DFT results

1. La₂AsO₂ (I4/mmm, tetragonal), at the lattice parameters of Y₂AsO₂: SevenNet-l3i5 (machine-learned potential) min. optical phonon freq. at Γ (imag. as negative) 105.0 cm^-1
2. CaV₂Ga₄ (I4/mmm, tetragonal): DFT-PBEsol E_f -0.34 eV/atom
3. ordered In₀.₅Al₁.₅NP (P3m1, trigonal): DFT (LDA) cell volume per atom 15.7 Å^3/atom
4. Na₂LiRhCl₆ (R3, rhombohedral), [0001] axis strained uniaxially by -0.8%: vdW-DF strain-induced change in total energy 0.104 meV per atom, longitudinal stress in uniaxial tension (+) or compression (−) -0.169 GPa
5. MoMnIrNi (Pmmm, orthorhombic): MACE-MPA-0 (machine-learned potential) E_f -0.16 eV/atom
6. TlSnSe3 (P-31m): rMS-RPBEl (remark: doubtful: it includes the strain energy of another functional's geometry) E_f -0.08 eV/atom
7. Co4As2P2SeS3 (P1): PET-OMat-S (machine-learned potential) K0 137 GPa
8. TaNb3AsBi3 (Pmm2): optB86b-vdW electronic density of states near the Fermi level (within about 0.2 eV) 0.294 states/eV per atom
9. HfTi₂C₂ (Immm, orthorhombic): DFT-HSE06 cell volume per atom 13.0 Å^3/atom
10. TiAuSi2 (P4/mmm): DFT-HSE06 E_f -0.19 eV/atom
11. SnHfO₃ (P2₁/m, monoclinic): MS2 (remark: doubtful: it includes the strain energy of another functional's geometry) E_f -2.75 eV/atom
12. NiSiP (F-43m, cubic): HSEsol computed band gap 0.00 eV
13. HfTiZnGa (I-4m2): DFT (LDA) cell volume per atom 15.7 Å^3/atom
14. SbF₃ (Ama2, orthorhombic), 1.5 GPa: PET-OMAD-S+D3(BJ) (machine-learned potential) (remark: without LO-TO splitting) maximum zone-center phonon frequency (no LO-TO splitting) 534 cm^-1
15. Zr₂NbC₂N (I4/mmm, tetragonal): DFT-r2SCAN theoretical density 7.109 g/cm³, average nearest-neighbour interatomic distance 2.238 Å, unit-cell edge length a 3.266 Å, cell length c 13.72 Å, average distance from the Nb site to its 6 nearest neighbors 2.278 Å
16. ordered RbBa₀.₅Sr₀.₅Sb (P-4m2, tetragonal): DFT-r2SCAN hole effective mass (harmonic mean over directions) 1.164 m0
17. K2NaI2Br (Immm): DFT-r2SCAN E_f -1.82 eV/atom
18. CaMgSe₂ (R-3m, rhombohedral): DFT (LDA) electron band mass 0.40 m0
19. RuAl₅ (Pmmm, orthorhombic): PET-OMAD-S (machine-learned potential) G_Hill 52.70 GPa, Young's modulus (Voigt–Reuss–Hill average) 137.3 GPa, Poisson's ratio (Hill) 0.302, longitudinal acoustic velocity (polycrystalline average) 6.511 km s⁻¹, transverse elastic wave velocity in the polycrystal 3.465 km s⁻¹, elastic-constant Debye temperature TD 468.7 K
20. Rh2CdHg3 (Cmmm), +3% uniaxial strain along [010], other dimensions held: SCAN electronic density of states near the Fermi level (within about 0.2 eV) 0.387 states/eV per atom
21. Cu₂CdGeSe₂S₂ (P1, triclinic): PET-OMat-S (machine-learned potential) G_Hill 24.30 GPa, Young's modulus (Voigt–Reuss–Hill average) 64.29 GPa, ω_max(Γ) of the simulation cell 315.9 cm^-1, mixing energy relative to Cu₂CdGeSe₄ and Cu₂CdGeS₄ in the I-4 structure 3.283 meV per atom, Poisson's ratio (Hill) 0.323, longitudinal acoustic velocity (polycrystalline average) 4.300 km s⁻¹
22. SrNi₂Ge (P6₃/mmc, hexagonal): LAK (remark: doubtful: it includes the strain energy of another functional's geometry) E_f -0.34 eV/atom
23. ZnSc4C2S (P-6m2): PET-OMat-S (machine-learned potential) cell volume per atom 16.5 Å^3/atom
24. ScGeTe3 (P-31m): SCAN+rVV10 E_f -0.72 eV/atom